DFT results

1. ordered Mg0.2Cd0.2Zn0.6Se (R3m, #160): DFT (PBE) formation energy -0.78 eV per atom
2. In3 Sn2 (Fmmm, #69), (001) biaxial strain, ε = +0.8%: DFT-LDA density of states within about 0.2 eV of the Fermi level 0.497 states/eV per atom, mean in-plane stress, positive in tension 0.273 GPa